DFT results

monoclinic Hg$_{3}$Mg$_{2}$CaO$_{6}$ (#12) by r²SCAN (remark: doubtful) -> mean electron mass 0.51 m_e
tetragonal HgCu$_{2}$SiS$_{4}$ (#121) by GGA-PBEsol -> mean electron mass 0.13 m_e
monoclinic Ga$_{4}$In$_{2}$Te$_{3}$SSe$_{2}$ (#8) by r²SCAN-L -> mean electron mass 0.30 m_e
monoclinic NbLi$_{2}$O$_{3}$ (#12) by BEEF-vdW -> mean electron mass 1.99 m_e